Calculated properties

When one HF molecule in amorphous GeO2 (at one cell's bottleneck, in a ring of 9 Ge and 9 O atoms, centred 2.08 Å from the nearest atom of the undisturbed glass, closest contact H to O 2.19 Å) is calculated with rev-vdW-DF2 on r2SCAN+rVV10 geometries (remark: not checked against measurements; a learned potential made the glass), the Ea for permeation (highest transition state on the easiest route through the glass vs. the free gas) is -0.05 eV and the diffusion energy barrier ΔE_diff (top of the easiest pathway through the glass, with the lowest-energy site as zero) is 0.60 eV.